Computed values

InGaZnO4 (amorphous, quench rate = 3 K/ps), O atom (bonded to 1 In, 1 Ga and 1 Zn; 2.97 Å from the defect) at an O vacancy (charge +2; the missing O was bonded to 2 In, 1 Ga and 1 Zn; nearest metals In at 2.3 Å, Zn at 2.4 Å, In at 2.4 Å, Ga at 2.7 Å and Zn at 3.2 Å)
functional: DFT-r2SCAN
remark: such values missed their lab check; a learned potential made the glass
C_Q (e²qQ/h) of ¹⁷O: 5.15 MHz
quadrupolar asymmetry: 0.74